Within DFT-PBE, the (100) face of LaRhGe₃ (space group I4mm, #107) (8.9 Å slab) is found to have a density of states N(E) averaged over approximately E_F ± 0.2 eV of 0.505 states/eV per atom.
Within r2SCAN+SOC, the (010) face of VW₃ (space group Cmmm, #65) (6.7 Å slab) is found to have a density of states N(E) averaged over approximately E_F ± 0.2 eV of 0.927 states/eV per atom.
ordered NiGe₀.₅Si₀.₅ (space group Pmn2₁, #31) was studied in DFT (LDA), where its density of states N(E) averaged over approximately E_F ± 0.2 eV equals 0.290 states/eV per atom.
The (100) surface of WMoSi4 (space group C2/m) (15.7 Å film) was studied in DFT-PBEsol, where its density of states N(E) averaged over approximately E_F ± 0.2 eV equals 0.315 states/eV per atom.
The (110) surface of TiMoGe2Si2 (space group F222) (6.3 Å film) was studied in DFT (LDA), where its density of states N(E) averaged over approximately E_F ± 0.2 eV equals 0.672 states/eV per atom.
The (11-20) surface of theta-TaN (space group P-6m2) (5.9 Å film) was studied in DFT-PBE, where its density of states N(E) averaged over approximately E_F ± 0.2 eV equals 0.575 states/eV per atom.
Within DFT-PBEsol, the (110) surface of Rh (space group Fm-3m) (5.3 Å film) is found to have a density of states N(E) averaged over approximately E_F ± 0.2 eV of 2.281 states/eV per atom.
Within MS2, the (111) surface of purple plague (AuAl2) (space group Fm-3m) (6.9 Å film) is found to have a density of states N(E) averaged over approximately E_F ± 0.2 eV of 0.576 states/eV per atom.
The (101̄0) face of Au₂CuSn₃ (space group P3̄m1, #164) (3.7 Å slab) was studied in DFT-PBE (remark: doubtful), where its density of states N(E) averaged over approximately E_F ± 0.2 eV equals 0.587 states/eV per atom.
Ge₂Al₂Se₅ (space group P3̄m1, #164) was studied in rVV10 (remark: doubtful), where its density of states N(E) averaged over approximately E_F ± 0.2 eV equals 0.029 states/eV per atom.
Within DFT-r2SCAN, the (110) face of RuCoPtNi (space group P4mm, #99) (5.6 Å slab) is found to have a density of states N(E) averaged over approximately E_F ± 0.2 eV of 1.139 states/eV per atom, an electron spin polarization in an energy window around E_F of -33.22 % and a maximum local spin moment of 2.099 μ_B.
Within DFT-r2SCAN, a (101) film of Ta₂Si (around 10 Å in thickness) is found to have a density of states N(E) averaged over approximately E_F ± 0.2 eV of 0.739 states/eV per atom.
Within DFT-r2SCAN, a sheet of NbSe₂ (space group P6₃/mmc, #194) (1-layer slab) is found to have a density of states N(E) averaged over approximately E_F ± 0.2 eV of 0.670 states/eV per atom.
Within DFT-PBEsol, the (100) face of NiZnAs₂Te₂ (space group Pmn2₁, #31) (8.7 Å slab) is found to have a density of states N(E) averaged over approximately E_F ± 0.2 eV of 0.254 states/eV per atom.
A (110) film of YCu (about 7 Å thick, with Sc for the outermost Y) was studied in rSCAN, where its density of states N(E) averaged over approximately E_F ± 0.2 eV equals 0.935 states/eV per atom.
The (001) surface of HfTi2N3 (space group Immm) (9.3 Å film) was studied in RPBE, where its density of states N(E) averaged over approximately E_F ± 0.2 eV equals 0.350 states/eV per atom.
Within vdW-DF-cx, a sheet of GeC (space group Imm2, #44) (layer count 2) (remark: doubtful) is found to have a density of states N(E) averaged over approximately E_F ± 0.2 eV of 0.309 states/eV per atom.
Within DFT (LDA), the (110) surface of B2 CoFe (space group Pm-3m) (11.9 Å film) is found to have a density of states N(E) averaged over approximately E_F ± 0.2 eV of 0.714 states/eV per atom and a maximum local spin moment of 2.860 μ_B.
A (110) film of PtAl (t ≈ 13 Å, outermost Al atoms replaced with Ge) was studied in DFT-PBEsol, where its density of states N(E) averaged over approximately E_F ± 0.2 eV equals 0.385 states/eV per atom.
Within DFT-PBE, LiNiO₂ (space group C2/m, #12) (remark: doubtful) is found to have a density of states N(E) averaged over approximately E_F ± 0.2 eV of 0.209 states/eV per atom and an electron spin polarization in an energy window around E_F of 99.45 %.
Within DFT-r2SCAN, Ti2GeSi3 (space group C2) is found to have a density of states N(E) averaged over approximately E_F ± 0.2 eV of 0.346 states/eV per atom.
Within DFT-r2SCAN, the (110) face of Li₂RhGa (space group F4̄3m, #216) (6.3 Å slab) (remark: doubtful) is found to have a density of states N(E) averaged over approximately E_F ± 0.2 eV of 0.198 states/eV per atom.
TaSiC₂ (space group P6₃mc, #186) was studied in DFT-PBEsol, where its density of states N(E) averaged over approximately E_F ± 0.2 eV equals 0.341 states/eV per atom, its G_VRH equals 102.0 GPa, its Young's modulus (Voigt–Reuss–Hill average) equals 263.2 GPa, its c11 equals 394.4 GPa, its c12 equals 121.2 GPa and its c13 equals 124.4 GPa.
Within DFT (LDA), the (010) surface of ZrTiSi2 (space group P21/m) (7.3 Å film) is found to have a density of states N(E) averaged over approximately E_F ± 0.2 eV of 0.600 states/eV per atom.